First-principles data

Task: estimate the transition-state theory on HSE06//r2SCAN+rVV10 with r2SCAN+rVV10's prefactor result for a single Sn adatom on 4H-SiC(0001), with one H on each top Si atom (remark: the same calculation in r2SCAN+rVV10 missed its lab check on barriers; only a scale, as the barrier is under 3 kT).
Answer: rate per path of hopping in the easiest direction (250 °C) 3.6e+10 s⁻¹ and rate per path of hopping in the easiest direction (400 °C) 6.6e+10 s⁻¹

Task: estimate the transition-state theory on PBEsol with r2SCAN+rVV10's prefactor result for a single F atom adsorbed on Pt(100) (remark: the same calculation in r2SCAN+rVV10 missed its lab check on barriers).
Answer: rate per path of hopping in the easiest direction (25 °C) 3.7e+09 s⁻¹, rate per path of hopping in the easiest direction (100 °C) 1.8e+10 s⁻¹, rate per path of hopping in the easiest direction (250 °C) 1.1e+11 s⁻¹ and rate per path of hopping in the easiest direction (400 °C) 3.1e+11 s⁻¹

Q: What does transition-state theory on r2SCAN+rVV10 give for a single Ti atom adsorbed on Ta(100) (remark: this method missed its lab check on barriers)?
A: The rate per path of hopping in the easiest direction (25 °C) is 2.5 s⁻¹, the rate per path of hopping in the easiest direction (100 °C) is 720 s⁻¹, the rate per path of hopping in the easiest direction (250 °C) is 450000 s⁻¹ and the rate per path of hopping in the easiest direction (400 °C) is 1.6e+07 s⁻¹.

Q: What does transition-state theory on r2SCAN+rVV10 give for a single Au adatom on Ir(100) (remark: this method missed its lab check on barriers)?
A: The rate per path of hopping in the easiest direction (25 °C) is 150 s⁻¹, the rate per path of hopping in the easiest direction (100 °C) is 16000 s⁻¹, the rate per path of hopping in the easiest direction (250 °C) is 3.2e+06 s⁻¹ and the rate per path of hopping in the easiest direction (400 °C) is 6.2e+07 s⁻¹.

Task: estimate the transition-state theory on PBEsol result for a single B adatom on W(211) (remark: the same calculation in r2SCAN+rVV10 missed its lab check on barriers).
Answer: rate per path of hopping in the easiest direction (25 °C) 0.00038 s⁻¹, rate per path of hopping in the easiest direction (100 °C) 0.78 s⁻¹, rate per path of hopping in the easiest direction (250 °C) 4800 s⁻¹ and rate per path of hopping in the easiest direction (400 °C) 610000 s⁻¹

Q: What does transition-state theory on RPBE with r2SCAN+rVV10's prefactor give for a lone Au adatom on 3% biaxially compressed Cu(111) (remark: not checked against measurements; only a scale, as the barrier is under 3 kT)?
A: The rate per path of hopping in the easiest direction (25 °C) is 2.1e+11 s⁻¹, the rate per path of hopping in the easiest direction (100 °C) is 2.9e+11 s⁻¹, the rate per path of hopping in the easiest direction (250 °C) is 4.2e+11 s⁻¹ and the rate per path of hopping in the easiest direction (400 °C) is 5.2e+11 s⁻¹.

Task: estimate the transition-state theory on PBEsol result for Cl on 1L 1T-SnS2 (one adsorbed atom) (remark: the same calculation in r2SCAN+rVV10 missed its lab check on barriers; the prefactor is assumed, and may be tenfold off).
Answer: rate per path of hopping in the easiest direction (25 °C) 9.9e+06 s⁻¹, rate per path of hopping in the easiest direction (100 °C) 1.8e+08 s⁻¹, rate per path of hopping in the easiest direction (250 °C) 5.4e+09 s⁻¹ and rate per path of hopping in the easiest direction (400 °C) 3.8e+10 s⁻¹

Q: What does transition-state theory on r2SCAN+rVV10 give for a single Ta adatom on Au(111) (remark: this method missed its lab check on barriers; the adatom is metastable, as it's lower once it enters or rearranges the surface; the prefactor is assumed, and may be tenfold off; only a scale, as the barrier is under 3 kT)?
A: The rate per path of hopping in the easiest direction (25 °C) is 4.1e+11 s⁻¹, the rate per path of hopping in the easiest direction (100 °C) is 8.8e+11 s⁻¹, the rate per path of hopping in the easiest direction (250 °C) is 2.3e+12 s⁻¹ and the rate per path of hopping in the easiest direction (400 °C) is 4.2e+12 s⁻¹.

Q: What does transition-state theory on PBEsol give for a lone Ir adatom on 3% biaxially compressed Ti(0001) (remark: not checked against measurements; a lower site may have been missed; probably depends on the cell's size; the program warned about an electronic state; the clean slab's structure differs between functionals)?
A: The rate per path of hopping in the easiest direction (25 °C) is 4e+06 s⁻¹, the rate per path of hopping in the easiest direction (100 °C) is 5.6e+07 s⁻¹, the rate per path of hopping in the easiest direction (250 °C) is 1.1e+09 s⁻¹ and the rate per path of hopping in the easiest direction (400 °C) is 6e+09 s⁻¹.

Task: estimate the transition-state theory on RPBE with r2SCAN+rVV10's prefactor result for an isolated Cu adatom on a pseudomorphic Ru monolayer on Mo(110) (remark: not checked against measurements; the added element's arrangement is assumed).
Answer: rate per path of hopping in the easiest direction (25 °C) 86000 s⁻¹, rate per path of hopping in the easiest direction (100 °C) 3e+06 s⁻¹, rate per path of hopping in the easiest direction (250 °C) 1.7e+08 s⁻¹ and rate per path of hopping in the easiest direction (400 °C) 1.6e+09 s⁻¹

Q: What does transition-state theory on r2SCAN+rVV10 with PBEsol's prefactor give for a single Co adatom on Rh(111) under 3% of biaxial compression (remark: not checked against measurements; the slab's magnetism may be an artefact; only a scale, as the barrier is under 3 kT)?
A: The rate per path of hopping in the easiest direction (250 °C) is 2.1e+11 s⁻¹ and the rate per path of hopping in the easiest direction (400 °C) is 3.7e+11 s⁻¹.

Task: estimate the transition-state theory on rev-vdW-DF2 with r2SCAN+rVV10's prefactor result for a single N adatom on bare WC(0001), ending in W (remark: the same calculation in r2SCAN+rVV10 missed its lab check on barriers).
Answer: rate per path of hopping in the easiest direction (25 °C) 2.3e-05 s⁻¹, rate per path of hopping in the easiest direction (100 °C) 0.083 s⁻¹, rate per path of hopping in the easiest direction (250 °C) 940 s⁻¹ and rate per path of hopping in the easiest direction (400 °C) 170000 s⁻¹

Q: What does transition-state theory on r2SCAN+rVV10 give for a single S adatom on the bare wurtzite ZnO(10-10) surface (remark: this method missed its lab check on barriers; assumes that the spin changes freely along the path)?
A: The rate per path of hopping in the easiest direction (25 °C) is 5.7e-09 s⁻¹, the rate per path of hopping in the easiest direction (100 °C) is 0.00011 s⁻¹, the rate per path of hopping in the easiest direction (250 °C) is 9.4 s⁻¹ and the rate per path of hopping in the easiest direction (400 °C) is 5100 s⁻¹.

Q: What does transition-state theory on r2SCAN+rVV10 give for a single P adatom on a MoSe2 monolayer (remark: this method missed its lab check on barriers)?
A: The rate per path of hopping in the easiest direction (25 °C) is 6500 s⁻¹, the rate per path of hopping in the easiest direction (100 °C) is 300000 s⁻¹, the rate per path of hopping in the easiest direction (250 °C) is 2.3e+07 s⁻¹ and the rate per path of hopping in the easiest direction (400 °C) is 2.6e+08 s⁻¹.

Task: estimate the transition-state theory on r2SCAN+rVV10 result for a single Na adatom on monolayer 1T-HfS2 (remark: this method missed its lab check on barriers; may depend on the cell and k-mesh).
Answer: rate per path of hopping in the easiest direction (25 °C) 1.3e+10 s⁻¹, rate per path of hopping in the easiest direction (100 °C) 3.9e+10 s⁻¹ and rate per path of hopping in the easiest direction (250 °C) 1.3e+11 s⁻¹

Q: What does transition-state theory on PBEsol with r2SCAN+rVV10's prefactor give for a single S adatom on Os(0001) (remark: the same calculation in r2SCAN+rVV10 missed its lab check on barriers)?
A: The rate per path of hopping in the easiest direction (25 °C) is 300 s⁻¹, the rate per path of hopping in the easiest direction (100 °C) is 37000 s⁻¹, the rate per path of hopping in the easiest direction (250 °C) is 8.6e+06 s⁻¹ and the rate per path of hopping in the easiest direction (400 °C) is 1.8e+08 s⁻¹.

Task: estimate the transition-state theory on RPBE with PBEsol's prefactor result for a single Si adatom on V(110) (remark: the same calculation in r2SCAN+rVV10 missed its lab check on barriers; the slab's magnetism may be an artefact).
Answer: rate per path of hopping in the easiest direction (25 °C) 2.3e+08 s⁻¹, rate per path of hopping in the easiest direction (100 °C) 1.7e+09 s⁻¹, rate per path of hopping in the easiest direction (250 °C) 1.7e+10 s⁻¹ and rate per path of hopping in the easiest direction (400 °C) 6.2e+10 s⁻¹

Q: What does transition-state theory on r2SCAN+rVV10 give for an isolated Ga adatom on Cl-passivated Si(111) with one Cl per top-layer Si atom (remark: this method missed its lab check on barriers; may depend on the cell and k-mesh; only a scale, as the barrier is under 3 kT)?
A: The rate per path of hopping in the easiest direction (400 °C) is 1.4e+11 s⁻¹.

Q: What does transition-state theory on r2SCAN+rVV10 give for a single Au atom adsorbed on Re(0001) (remark: this method missed its lab check on barriers)?
A: The rate per path of hopping in the easiest direction (25 °C) is 1.7e+08 s⁻¹, the rate per path of hopping in the easiest direction (100 °C) is 1.1e+09 s⁻¹, the rate per path of hopping in the easiest direction (250 °C) is 8.4e+09 s⁻¹ and the rate per path of hopping in the easiest direction (400 °C) is 2.6e+10 s⁻¹.

Task: estimate the transition-state theory on r2SCAN+rVV10 result for an individual Nb atom on an uncovered TaC(100) substrate (remark: this method missed its lab check on barriers).
Answer: rate per path of hopping in the easiest direction (25 °C) 2e+07 s⁻¹, rate per path of hopping in the easiest direction (100 °C) 2e+08 s⁻¹, rate per path of hopping in the easiest direction (250 °C) 2.6e+09 s⁻¹ and rate per path of hopping in the easiest direction (400 °C) 1.1e+10 s⁻¹

Task: estimate the transition-state theory on PBEsol with r2SCAN+rVV10's prefactor result for a single Al adatom on Nb(110) (remark: the same calculation in r2SCAN+rVV10 missed its lab check on barriers).
Answer: rate per path of hopping in the easiest direction (25 °C) 3.3e+07 s⁻¹, rate per path of hopping in the easiest direction (100 °C) 3.5e+08 s⁻¹, rate per path of hopping in the easiest direction (250 °C) 5e+09 s⁻¹ and rate per path of hopping in the easiest direction (400 °C) 2.2e+10 s⁻¹

Q: What does transition-state theory on rev-vdW-DF2 with r2SCAN+rVV10's prefactor give for an individual Y atom on an uncovered TiN(100) substrate (remark: the same calculation in r2SCAN+rVV10 missed its lab check on barriers; the program warned about an electronic state)?
A: The rate per path of hopping in the easiest direction (25 °C) is 4.7e+10 s⁻¹.

Q: What does transition-state theory on RPBE with r2SCAN+rVV10's prefactor give for a lone Ag adatom on 3% biaxially compressed Al(111) (remark: not checked against measurements; only a scale, as the barrier is under 3 kT)?
A: The rate per path of hopping in the easiest direction (25 °C) is 1.2e+11 s⁻¹, the rate per path of hopping in the easiest direction (100 °C) is 1.9e+11 s⁻¹, the rate per path of hopping in the easiest direction (250 °C) is 3.3e+11 s⁻¹ and the rate per path of hopping in the easiest direction (400 °C) is 4.5e+11 s⁻¹.

Task: estimate the transition-state theory on HSE06//r2SCAN+rVV10 with r2SCAN+rVV10's prefactor result for Ag₁ on 3% biaxially strained (tensile) monolayer WSe2 (remark: the same calculation in r2SCAN+rVV10 missed its lab check on barriers; only a scale, as the barrier is under 3 kT).
Answer: rate per path of hopping in the easiest direction (25 °C) 1.3e+11 s⁻¹, rate per path of hopping in the easiest direction (100 °C) 2e+11 s⁻¹, rate per path of hopping in the easiest direction (250 °C) 3e+11 s⁻¹ and rate per path of hopping in the easiest direction (400 °C) 3.8e+11 s⁻¹